DFT results

Crystal & Space group & System & Functional & Remark & E_form [eV] \\
\hline
SrInGeH & P3m1, no. 156 & V_Sr^0, 36-atom cell, from the pure elements & r2SCAN & doubtful & 4.00 \\
SrPb2O2Cl2 & C2/m, no. 12 & Sr_Pb^0, 28-atom cell, from the pure elements & PET-OMAD-S (machine-learned potential) & doubtful: it includes the strain energy of another functional's geometry & -3.64 \\
Ti5GaSi2 & I4/mcm, no. 140 & V_Si^0, 32-atom cell, from the pure elements & PET-OMat-S (machine-learned potential) & - & 3.07 \\
Nb4IrPd3Si4 & Pm, no. 6 & V_Si^0 (site 4 of 4), 24-atom cell, from the pure elements & mBEEF & doubtful: it includes the strain energy of another functional's geometry & 3.10 \\
Ba4Ag3Ga & Pmm2, no. 25 & V_Ba^0 (next to 5 Ag and 2 Ga), 32-atom cell, from the pure elements & HSE06 & doubtful: it includes the strain energy of another functional's geometry & 1.65 \\
Sc3InAl2N6 & C2/m & neutral N vacancy (next to 3 Al and 3 Sc), 36-atom cell, from the pure elements & HSE06 & doubtful: it includes the strain energy of another functional's geometry & 4.50 \\
SnSi5C4Ge2 & Pm & neutral Si vacancy (site 3 of 5), 24-atom cell, from the pure elements & HSE06 & doubtful: it includes the strain energy of another functional's geometry & -1.08 \\
MgSc2Pt2 & P4/mbm, no. 127 & V_Pt^0, 30-atom cell, from the pure elements & PBEsol & - & 2.28 \\
SrNi2As2O8 & R-3, no. 148 & V_O^0 (4-fold site), 52-atom cell, from the pure elements & r2SCAN & - & 2.06 \\
Al2CO (aluminium monoxycarbide) & I-42d, no. 122 & H_i^0, 32-atom cell, from the pure elements & PBEsol & - & 1.55 \\
ScAsO3 & R3m, no. 160 & V_Sc^0, 35-atom cell, from the pure elements & HSE06 & doubtful: it includes the strain energy of another functional's geometry & 11.44 \\
SnMoTe4 & P-6m2 & neutral Sn interstitial, 24-atom cell, from the pure elements & r2SCAN+rVV10 & doubtful & 0.10 \\
Ba6GaSb2 & P31m & neutral B interstitial, 27-atom cell, from the pure elements & SevenNet-0 (machine-learned potential) & - & 1.13 \\
NbCo2Cu & Fm-3m, no. 225 & V_Co^0, 32-atom cell, from the pure elements & PET-OMat-S (machine-learned potential) & - & 1.02 \\
Sc2TiZnN & P4/mmm & neutral N interstitial, 30-atom cell, from the pure elements & MACE-MPA-0 (machine-learned potential) & - & -2.41 \\
Sc3Zr3MnAs2 & P31m, no. 157 & Mn_As^0, 27-atom cell, from the pure elements & HSE06 & doubtful: it includes the strain energy of another functional's geometry & 1.15 \\
Sc2HfPd3Ge3 & Amm2, no. 38 & V_Ge^0 (next to 2 Hf, 3 Pd and 4 Sc), 36-atom cell, from the pure elements & r2SCAN+SOC & doubtful: it includes the strain energy of another functional's geometry & 3.02 \\
Ca2ScPd4Ge3 & P-4m2, no. 115 & N_i^0, 30-atom cell, from the pure elements & PET-OMat-S (machine-learned potential) & - & -0.04 \\
spinel magnesium indium selenide & - & Mg_i^0, 28-atom cell, from the pure elements & LDA & doubtful: it includes the strain energy of another functional's geometry & -0.26 \\
Sr3Zn3Al & P-1, no. 2 & V_Zn^0 (next to 2 Zn), 28-atom cell, from the pure elements & r2SCAN & - & 0.71 \\
Y3Si2 & P4/mbm, no. 127 & He_i^0, 30-atom cell, Y-rich & mBEEF & doubtful: it includes the strain energy of another functional's geometry & 1.94 \\
SrSbAsO6 & P312, no. 149 & H_i^0, 27-atom cell, from the pure elements & HSE06 & - & 1.25 \\
Si2GeSn & Pmm2, no. 25 & Sn_Si^0 (site 2 of 4), 32-atom cell, from the pure elements & PET-MAD-S 1.6 (machine-learned potential) & - & 0.17 \\
InAlPSb & Cm, no. 8 & V_Al^0 (site 3 of 4), 32-atom cell, from the pure elements & MACE-MPA-0+D3(BJ) (machine-learned potential) & - & 1.80 \\
TiSi4C5 & I-4, no. 82 & Si_C^0 (next to 4 Si), 40-atom cell, from the pure elements & MACE-MPA-0 (machine-learned potential) & - & 2.16 \\
Bi3AsSe2 & C2/c, no. 15 & V_Se^0 (site 2 of 2), 36-atom cell, from the pure elements & r2SCAN & doubtful: the cells may differ in a second way, such as a distortion that only some of them made, so their differences needn't come from the stated change & -0.53 \\
PtPdS4 & P21/c, no. 14 & Pt_Pd^0, 24-atom cell, from the pure elements & LAK & doubtful: it includes the strain energy of another functional's geometry & -0.26 \\
WRh7 & Fm-3m, no. 225 & Rh_W^0, 32-atom cell, Rh-rich & r2SCAN & - & -0.06 \\
MgCd2Zn3S6 & Cm, no. 8 & V_Zn^0 (site 1 of 3), 36-atom cell, from the pure elements & r2SCAN & - & 4.77 \\
SnSiO4 & Cmmm & neutral F interstitial, 24-atom cell, from the pure elements & SevenNet-l3i5 (machine-learned potential) & - & 0.98 \\
ε-Ti2N & P42/mnm & neutral Ti vacancy, 24-atom cell, Ti-rich & revTPSS & doubtful: it includes the strain energy of another functional's geometry & 4.18 \\
TaWRu6 & P4/mmm & neutral W-on-Ru antisite (next to 8 Ru, 2 Ta and 2 W), 32-atom cell, from the pure elements & HSE06 & doubtful: it includes the strain energy of another functional's geometry & 0.66 \\